First-principles data

With PBEsol, we obtain for planar-constrained hexagonal h-AlN with 8.33% of the cations replaced by Zn and 8.33% by Zr (wz (0001) in-plane lattice, ε_∥ = -3%, 1 SQS, Al40Zn4Zr4N48) (remark: not checked against measurements) an energy relative to the wurtzite film of 546.8 meV per formula unit.
Calculations on layered hexagonal phase of ZnO with a cadmium cation fraction of 8.33%, constrained to stay flat (wz (0001) in-plane lattice, ε_∥ = -1%, 1 SQS, Zn44Cd4O48) with LDA (remark: not checked against measurements) yield an energy relative to the wurtzite film of 313.1 meV per formula unit.
With r2SCAN, we obtain for layered hexagonal (held flat) AlN with Y on 33.3% of the cation sites (clamped to the wurtzite phase's (0001) plane at -2% biaxial strain, one quasi-random Al32Y16N48 cell) (remark: not checked against measurements) an energy relative to the wurtzite film of 436.1 meV per formula unit.
With PBEsol, we obtain for layered hexagonal phase of ZnO with a beryllium cation fraction of 25%, constrained to stay flat (wz (0001) in-plane lattice, ε_∥ = -1%, 1 SQS, Zn36Be12O48) (remark: not checked against measurements) an energy relative to the wurtzite film of 256.9 meV per formula unit.
Calculations on planar-constrained hexagonal h-AlN with 16.7% of the cations replaced by Mg and 16.7% by Zr (wz (0001) in-plane lattice, ε_∥ = 0%, 1 SQS, Al32Mg8Zr8N48) with r2SCAN (remark: not checked against measurements) yield an energy relative to the wurtzite film of 262.3 meV per formula unit.